Calculated properties

rev-vdW-DF2 predicts that Ni(CH3C(O)CHC(CH2)O)(acac) adsorbed on Ni/Si-terminated NiSi(111) (acac: acetylacetonate) (remark: close to its periodic image, so may depend on the cell's size) has a max. Ni-O bond length (adsorbate) of 1.96 Å and a max. C-O bond length (adsorbate) of 1.44 Å.